Computed values

Compound & System & Method & Remark & Result \\
\hline
clean (110)-oriented InAs surface & In atom (in C2H6In; bonded to 2 C, and to As of the surface) of the adsorbed product of the step InMe3 → InMe2* + Me*, at a coverage of 0.64/nm² & r2SCAN ΔSCF on r2SCAN+rVV10 geometries & its lab check passed, but had no case like this; the product may have lower forms & core-level In 3d5/2 binding-energy shift (relative to the substrate's own line) 0.61 eV; initial-state part of the In 3d5/2 shift (relative to the substrate's own line) 0.01 eV; final-state (screening) part of the In 3d5/2 shift (relative to the substrate's own line) 0.60 eV \\
bare In0.5Ga0.5As(110) & surface In atom (bonded to 3 As, and to 2 F of the adsorbate; 2.4 Å below the adsorbate-free surface's top heavy atom) beside reacted ClF3 (split into Cl (on As and In), F (on Ga), F (on In) and F (on Ga and In)), coverage 0.69 per nm² & PBEsol ΔSCF on r2SCAN+rVV10 geometries & its lab check passed, but had no case like this; the alloy is an ordered stand-in; other products may be lower & core-level In 3d5/2 binding-energy shift (relative to the substrate's own line) 0.15 eV \\